Q: What does SevenNet-l3i5 (machine-learned potential) give for TaNbSi (Fmmm)?
A: The bulk modulus is 202 GPa.